Computed values

* gallium aluminum arsenide Ga2AlAs3 in C2, (100)-oriented surface, 6.0 Å film: DFT-LDA surface energy σ 0.91 J m⁻²